Calculated properties

Al7BN8 [Cm], Be incorporated on the Al sublattice (Be_{Al}), atomically ordered alloy, substitution at the 4b Wyckoff site, 4 neighbouring N atoms, average site–N distance 1.90 Å; G0W0@r²SCAN + r²SCAN relaxation energies (remark: the host's gap may be too narrow; not converged with the cell's size; not checked against measurements); (+/2+) double donor level above the valence band: 0.77 eV
wurtzite AlN [P63mc], Li incorporated on the Al sublattice (Li_{Al}), total magnetization (μB): 3 for q = +1, 2 for q = 0, metastable minimum for q = 0; HSE06 (remark: the spin is unsure); (0/+) donor level above the valence band: 0.53 eV; (0/+) donor level below the conduction band: 5.07 eV
4H-SiC, Y incorporated on the Si sublattice (Y_{Si}), at the k site of Si, total magnetic moment 1 μ_B for q = 0 and 0 μ_B for q = -1; HSE06; (-/0) acceptor level above the valence band: 0.78 eV; (-/0) acceptor level below the conduction band: 2.36 eV
orthorhombic Sb2Se3, P incorporated on the Se sublattice (P_{Se}), Wyckoff position 4c, coordinated by 3 Sb at an average distance of 2.87 Å; DD-RSH-CAM (remark: this method missed its lab check); (-/+) transition level above the valence band: 0.61 eV; (-/+) transition level below the conduction band: 0.76 eV
cubic SrTiO3 [Pm-3m], As on O's site; r²SCAN with HSE06 band edges (remark: a charge may not be stable; the host's gap is unsure; this method missed its lab check); (5+/6+) transition level above the valence band: 0.70 eV; (5+/6+) transition level below the conduction band: 2.63 eV
sapphire (Al2O3), N incorporated on the O sublattice (N_{O}), spin magnetic moments of 0 and 1 μB in charge states +1 and 0, respectively; HSE06 (remark: the spin is unsure); (0/+) donor level above the valence band: 1.27 eV; (0/+) donor level below the conduction band: 6.84 eV
single Ti adatom on a free-standing 2H-WS2 monolayer biaxially strained by −2% (compressive); rev-vdW-DF2 (remark: the same atoms are lower as another defect; such values missed their lab check); (0/+) donor level above the valence band: 0.92 eV; (0/+) donor level below the conduction band: 0.95 eV; defect level ε(+1/0) with respect to the vacuum level: -4.92 eV; (-/0) acceptor level above the valence band: 1.94 eV; (-/0) acceptor level below the conduction band: -0.06 eV; defect level ε(0/-1) with respect to the vacuum level: -3.91 eV
zinc-blende GaP [F-43m], H in an interstitial position (H_{i}), total magnetization (μB): 1 for q = 0, 0 for q = -1, metastable minimum for q = -1; HSE06 (remark: one charge is never the lowest (negative U)); (-/0) acceptor level above the valence band: 1.62 eV; (-/0) acceptor level below the conduction band: 0.64 eV
bixbyite In2O3 [Ia-3], Se incorporated on the O sublattice (Se_{O}), spin magnetic moments of 0 and 1 μB in charge states +2 and +1, respectively; r²SCAN (remark: one charge is never the lowest (negative U); this method missed its lab check); (+/2+) double donor level above the valence band: 1.10 eV; (+/2+) double donor level below the conduction band: 0.57 eV
zincite (ZnO), Li incorporated on the Zn sublattice complexed with Li incorporated on the Zn sublattice (Li_{Zn}–Li_{Zn}), lowest-energy configuration for each charge state; HSE06 (remark: the pair may not be bound; not checked against measurements); (2-/-) double acceptor level above the valence band: 1.08 eV; pressure derivative of the (-1/-2) level position above the valence-band maximum: -17 meV/GPa; shift per unit pressure of the (-1/-2) trap depth measured from the conduction band edge, E_C − E_T: 33 meV/GPa
ordered ZnSe0.25S0.75 [P-43m], Sn incorporated on the Se sublattice (Sn_{Se}), alloy with an ordered atomic arrangement; r²SCAN with HSE06 band edges (remark: the host's gap may be too narrow); (0/+) donor level above the valence band: 1.43 eV; (0/+) donor level below the conduction band: 1.60 eV; (-/0) acceptor level above the valence band: 2.06 eV; (-/0) acceptor level below the conduction band: 0.97 eV; (2-/-) double acceptor level above the valence band: 2.72 eV; (2-/-) double acceptor level below the conduction band: 0.31 eV
zinc-blende GaAs [F-43m], Ga on As's site, net spin 3 μB at charge +1 and 2 μB at charge 0; r²SCAN (remark: the spin is unsure; one charge would lose its carrier to a band; this method missed its lab check); (0/+) donor level above the valence band: -0.08 eV; (0/+) donor level below the conduction band: 1.03 eV